DFT results

| Formula | Case | Functional | Remark | Result |
|---|---|---|---|---|
| a-HfO2 (6.7 OH/nm²) | reaction O-[C3H9Si]* + Hf(NEtMe)4 → O-Hf(NEtMe)3* + [C3H9Si]NEtMe (Hf(NEtMe)4 = tetrakis(ethylmethylamido)hafnium) at a full inhibitor layer of (dimethylamino)trimethylsilane (bound by SiMe3(NMe2) + H* → SiC3H9* + C2H7N; 2.5 per nm²), less one molecule per cell,, 1.19 nm² periodic slab, gas held at 10 Pa | transition-state theory on rev-vdW-DF2//r²SCAN+rVV10 | not checked against measurements; crowded by its periodic images; one patch of a glass that a learned potential made; other bonds change too; with estimated vibrations | log10 of net reaction events per site per second at 150 °C, disregarding competing reactions -14.0; log10 of net reaction events per site per second at 250 °C, disregarding competing reactions -12.9; log10 of net reaction events per site per second at 350 °C, disregarding competing reactions -12.2 |
| bare Mo(110) surface | reaction MoCl5 → MoCl4* + Cl* at a full inhibitor layer of butylphosphonic acid (bound by BuPO3H2 → PC4H10O3* + ½ H2; 5.9 per nm²), 1.54 nm² periodic slab, gas held at 10 Pa | transition-state theory on r²SCAN+rVV10 | not checked against measurements; each molecule is taken to wait as the bound ion; from a constrained structure, not a true saddle; the adsorbed precursor is ionized, so this holds only at about one per cell; the final products' energy is unknown; with estimated vibrations | log10 of net reaction events per site per second at 250 °C, disregarding competing reactions -60.5; log10 of net reaction events per site per second at 400 °C, disregarding competing reactions -45.9; log10 of net reaction events per site per second at 550 °C, disregarding competing reactions -37.7 |
| methylated amorphous SiO2 (a model of SiOCH), with 2.8 Si-CH3 and 1.4 OH per nm² | reaction O-H* + RuO4 → O-RuO3(OH)*, 1.45 nm² cell, gas at 10 Pa | transition-state theory on rev-vdW-DF2//r²SCAN+rVV10 | this method missed its lab check on sticking probabilities; a lower, reacted state exists; one patch of a glass that a learned potential made; the product can fall back, so it assumes a further step that takes 1 s; the slab may have a lower form; with estimated vibrations | log10 of net reaction events per site per second at 150 °C, disregarding competing reactions -22.4; log10 of net reaction events per site per second at 250 °C, disregarding competing reactions -20.6; log10 of net reaction events per site per second at 350 °C, disregarding competing reactions -19.4; log10 of net reaction events per site per second at 450 °C, disregarding competing reactions -18.4 |
| amorphous Al2O3 with 7.2 OH per nm² | reaction O-H* + RuCpEt(CO)2 → O-RuEt(CO)2* + CpH (RuCpEt(CO)2 = dicarbonyl(cyclopentadienyl)(ethyl)ruthenium), 1.11 nm² cell, gas at 10 Pa | transition-state theory on ωB97M-V//r²SCAN+rVV10 | r2SCAN+rVV10 missed its lab check on sticking probabilities; a higher saddle may lie on the way; includes a surface proton's move; one patch of a glass that a learned potential made; the slab has a lower form | log10 of net reaction events per site per second at 150 °C, disregarding competing reactions -9.1; log10 of net reaction events per site per second at 250 °C, disregarding competing reactions -7.7; log10 of net reaction events per site per second at 350 °C, disregarding competing reactions -6.8; log10 of net reaction events per site per second at 450 °C, disregarding competing reactions -6.0 |
| amorphous Si3N4 with surface densities of 4.3 NH2 and 4.3 NH per nm² | reaction N-H* + HfCl4 → N-HfCl3* + HCl, 1.16 nm² periodic slab, gas held at 10 Pa | transition-state theory on rev-vdW-DF2//r²SCAN+rVV10 | this method missed its lab check on sticking probabilities; its edge-sharing tetrahedra may be unusually reactive; one patch of a glass that a learned potential made; the slab has a lower form | log10 of net reaction events per site per second at 150 °C, disregarding competing reactions 3.1; log10 of net reaction events per site per second at 250 °C, disregarding competing reactions 4.1; log10 of net reaction events per site per second at 350 °C, disregarding competing reactions 4.1; log10 of net reaction events per site per second at 450 °C, disregarding competing reactions 4.0 |
| bare W(110) surface | reaction HfCp(NMe2)3 → C11H22HfN3* + H* (by C-H scission; HfCp(NMe2)3 = (cyclopentadienyl)tris(dimethylamido)hafnium) at a full inhibitor layer of benzenethiol (bound by PhSH → C6H5* + S* + ½ H2; 2.0 per nm²), less one molecule per cell,, 1.48 nm² periodic slab, gas held at 10 Pa | transition-state theory on optB88-vdW//r²SCAN+rVV10 | not checked against measurements; assumes that the H is carried off; with estimated vibrations | log10 of net reaction events per site per second at 150 °C, disregarding competing reactions 3.9; log10 of net reaction events per site per second at 250 °C, disregarding competing reactions 2.2; log10 of net reaction events per site per second at 350 °C, disregarding competing reactions 0.7 |
| bare Cu(111) surface | reaction HBpin → C6H12BO2* + H* (by C-H scission; HBpin = pinacolborane), 0.88 nm² periodic slab, gas held at 10 Pa | transition-state theory on rev-vdW-DF2//r²SCAN+rVV10 | this method missed its lab check on sticking probabilities; assumes that the H is carried off; with estimated vibrations | log10 of net reaction events per site per second at 150 °C, disregarding competing reactions -10.5; log10 of net reaction events per site per second at 250 °C, disregarding competing reactions -8.4; log10 of net reaction events per site per second at 350 °C, disregarding competing reactions -6.9; log10 of net reaction events per site per second at 450 °C, disregarding competing reactions -5.9 |
| OH-covered Cu2O(100) (5.6 bridging OH per nm²), a model for native Cu oxide | reaction O-H* + Ru(tmm)(CO)3 → O-Ru(CO)3(tmm·H)* (Ru(tmm)(CO)3 = tricarbonyl(trimethylenemethane)ruthenium) at a full inhibitor layer of acetylacetone (enol) (bound by Hacac + OH* → C5H7O2* + H2O; 2.8 per nm²), 1.43 nm² periodic slab, gas held at 10 Pa | transition-state theory on rev-vdW-DF2//r²SCAN+rVV10 | not checked against measurements; a higher saddle may lie on the way; from a constrained structure, not a true saddle; the product can fall back, so it assumes a further step that takes 1 s; the true top may be higher; with estimated vibrations | log10 of net reaction events per site per second at 150 °C, disregarding competing reactions -39.8; log10 of net reaction events per site per second at 250 °C, disregarding competing reactions -34.8; log10 of net reaction events per site per second at 350 °C, disregarding competing reactions -31.5 |